{"formula": "AlInMo2O8", "sg": "No. 164", "case": "(0001) plane strained biaxially by +1%, remaining dimensions unchanged", "xc": "r²SCAN", "mean nearest-neighbour distance [Å]": 1.869, "shortest O–X distance (X in the first shell) [Å]": 1.720, "maximum distance from O to its first-shell neighbors [Å]": 1.900}